Simulation summary

According to PBE, InSn (space group C2/m, monoclinic) has a volume per atom of 28.4 A^3/atom. At the LDA level, MoReS4 (space group P-6m2) (at 0.5 GPa) shows a near-Fermi-level density of states (DOS, window half-width ≈ 0.2 eV) of 0.544 states/eV per atom. At the PET-OMAD-S+D3(BJ) (machine-learned potential) level, a two-dimensional crystal of platinum disulfide (on the lattice of PtSe2) shows a minimum optical phonon frequency ω_min at the Γ point (imaginary modes negative) of 296.2 cm-1. At the HSE03 level, Al3PAs2 (space group P3m1) (on the lattice of Ga3PAs2) shows a calculated lowest direct band-gap energy E_dir of 2.874 eV. According to PBEsol, Ru2CoNi (space group R-3m, rhombohedral) has a volume per atom of 12.0 A^3/atom. According to PBEsol, TiTaCu2 (space group Pmmm) (on the lattice of TiTaAl2) has a nearest-neighbor distance averaged over all atoms of 2.786 Å and a ⟨d_NN⟩ (Cu site, 12-fold coordination) of 2.831 Å. At the PET-OMAD-S (machine-learned potential) level, TaMo (space group Cmmm, orthorhombic) (remark: without LO-TO splitting) shows a highest Γ-point phonon frequency of 220 cm-1. At the PBEsol level, WC-type molybdenum mononitride (+2.4% biaxial strain in the (0001) plane, other dimensions held) shows a near-Fermi-level density of states (DOS, window half-width ≈ 0.2 eV) of 0.567 states/eV per atom, an average v_F of 6.007 10⁵ m/s, a strain energy E_s of 27.79 meV per atom and an average in-plane normal stress (+ tensile, − compressive) of 17.78 GPa.